DFT results

With HSE06 on r2SCAN geometries, we obtain for the recoil ejection of SiH2 from the surface of slab of Si(100)-(2×1) with each dimer atom capped by one H and HCl subsequently added at an areal density of 1.7 nm⁻² (kick along the outward normal to the group SiH2 as a whole, which has 2 Si-Si bonds to the surface and whose Si lies 1.82 Å below the highest atom, 1.18 nm² cell at 0 K) (remark: the same calculation in r2SCAN missed its lab check on differences between elements' cohesive energies) an energy required to fully detach neutral SiH₂ without re-optimisation of either fragment of 5.08 eV.